formula; case; functional; remark; thermochemical threshold energy at 0 K [eV]
gas-phase ion-pair formation e⁻ + Co(CO)2(NO)(NCMe) → Co(CO)2(NCMe)⁺ (rearranged) + NO⁻ + e⁻; NCMe: acetonitrile; r2SCAN-D4//ωB97X-D3(BJ); not checked against measurements; 8.41
gas-phase dissociative ionization e⁻ + SbH2(NHtBu) → SbH(NHtBu) + H⁺ + 2 e⁻; -; r2SCAN-D4//ωB97X-D3(BJ); not checked against measurements; 16.15
the gas-phase ion-pair formation e⁻ + W(CO)4(PMe3) → W(CO)4⁻ + PMe3⁺ + e⁻; -; r2SCAN-D4//ωB97X-D3(BJ); not checked against measurements; 7.59
gas-phase ion-pair formation e⁻ + CrO2(OH)(OtBu) → CrO2(OtBu)⁺ + OH⁻ + e⁻; -; r2SCAN-D4//ωB97X-D3(BJ); not checked against measurements; 11.25